Simulation summary

r2SCAN predicts that Pd4CuAgAu2 (space group P4/mmm) has an unscreened Drude plasma frequency ħω_p of 5.67 eV, a lowest principal unscreened plasma frequency of 5.58 eV, a plasmonic quality factor −ε1/ε2 at 633 nm of 0.49, a total solar absorptance of an opaque surface of 34 %, a luminous transmittance of a 10 nm thick film of 30 % and a hyperbolic bandwidth of 0.00 eV.

r2SCAN gives monoclinic Li2MoO3(TeO3) (space group P21/c) an incompressibility of 54 GPa.

r2SCAN gives orthorhombic La3Mg4Ga4 (space group Immm) a N(EF) of 0.32 per eV per atom.

r2SCAN gives rhombohedral MgScAlO4 (space group R3m) a ⟨V_Bader⟩(Mg) of 4.8 Å^3, a ⟨V_Bader⟩(Sc) of 8.4 Å^3, a ⟨V_Bader⟩(Al) of 3.5 Å^3 and a ⟨V_Bader⟩(O) of 14.7 Å^3.

r²SCAN+rVV10 gives orthorhombic CaLaAgTe2Se (space group Cmcm) a number of 4d electrons per silver atom in filled states of 9.8, a centre of gravity of the occupied Ag 4d states with respect to the top of the valence band of -4.30 eV, a number of 5d electrons per lanthanum atom in filled states of 2.0, a number of 4f electrons per lanthanum atom in filled states of 0.2, a centre of gravity of the occupied La 4f states with respect to the top of the valence band of -1.34 eV and a number of 5s electrons per tellurium atom in filled states of 1.8.

r2SCAN gives La2ZnSi3 (space group P-6m2) a rigidity modulus of 56.9 GPa, a Young's modulus E of 139 GPa, a Poisson's ratio ν of 0.22, a mass per unit volume of 5.39 g/cm³, a bulk modulus of elasticity of 81.8 GPa and an A^U of 0.09.

r²SCAN+rVV10 gives orthorhombic Sr2CaAs2 (space group Ibam) an energy offset between the first and second valence bands of 0.08 eV.

r²SCAN+rVV10 shifted to the HSE06 gap gives MgHgI2 (space group R-3m) a refractive index extrapolated to infinite wavelength of 2.03, a high-frequency dielectric constant of 4.14, a refractive index at a wavelength of 589 nm of 2.13, a Δn (long-wavelength limit) of 0.033, an optical birefringence at 589 nm of 0.061 and a V-number of 14.

r²SCAN+rVV10 predicts that rhombohedral Ag4Sn3Se8 (space group R-3m) has a DOS(EF) (with SOC) of 0.21 per eV per atom.

r²SCAN+U predicts that rhombohedral AlCrO3 (space group R-3) has a rigidity modulus of 141 GPa, a Young's modulus E of 355 GPa, a Poisson's ratio ν of 0.26, a mass per unit volume of 4.62 g/cm³, a bulk modulus of elasticity of 244 GPa and an A^U of 0.24.

r2SCAN predicts that Ru3S8 (space group R-3) has a N(EF) of 0.50 per eV per atom.

r2SCAN predicts that cubic Ga8BiAs7 (space group F-43m) has an incompressibility of 67 GPa.